When nitrogen vacancy near the interface of (1-100)-oriented GaN with Si3N4 (6.3 Å into the GaN from interface 2, at a site bonded to 4 Ga) is calculated with TASK (remark: one site in one model; shallow levels aren't counted), the stable charge state at the VBM of GaN is 1 e and the q (E_F at GaN CBM) is -1 e.
We ran r2SCAN meta-GGA on N on O's site near the interface of SiO2 on the polar faces of GaN (2.3 Å into the amorphous SiO2 from interface 1, the Ga face, (0001), of GaN against SiO2, at a site bonded to 2 Si) (remark: one site in one model; shallow levels aren't counted) and found that its stable charge state at the VBM of GaN is 0.00 e and its q (E_F at GaN CBM) is -1 e.
We ran TASK on an O vacancy with 2 N in place of 2 O beside it near the interface of Al2O3 on GaN(0001) (0.8 Å into the amorphous Al2O3 from interface 1, the Ga face, (0001), of GaN against Al2O3) (remark: one site in one model; shallow levels aren't counted; involves a charge at which two N have bonded as N2 or its anion; the defect moves or rebonds away from this site; includes a wider rearrangement of the stack) and found that its stable charge state at the VBM of GaN is 4 e and its q (E_F at GaN CBM) is 0.00 e.
When a missing aluminum atom near the interface of Al0.25Ga0.75N coherently grown on GaN(0001) (4.2 Å into the Al0.25Ga0.75N from interface 1, the Ga face, (0001), of GaN against Al0.25Ga0.75N, at a site bonded to 4 N) is calculated with r2SCAN meta-GGA (remark: one site in one model; shallow levels aren't counted; the defect moves or rebonds away from this site), the stable charge state at the VBM of GaN is 3 e and the q (E_F at GaN CBM) is -3 e.
We ran TASK on Ga vacancy near the interface of coherently strained Al0.5Ga0.5N on GaN(0001) (4.1 Å into the Al0.5Ga0.5N from interface 1, the Ga face, (0001), of GaN against Al0.5Ga0.5N, at a site bonded to 4 N) (remark: one site in one model; shallow levels aren't counted) and found that its stable charge state at the VBM of GaN is 0.00 e and its q (E_F at GaN CBM) is -3 e.
We ran TASK on oxygen vacancy near the interface of (0001)-oriented GaN with HfO2 (0.8 Å into the amorphous HfO2 from interface 1, the Ga face, (0001), of GaN against HfO2, at a site bonded to 1 Ga + 2 Hf) (remark: one site in one model; shallow levels aren't counted; includes a wider rearrangement of the stack; a lower structure may be missing) and found that its stable charge state at the VBM of GaN is 2 e and its q (E_F at GaN CBM) is 0.00 e.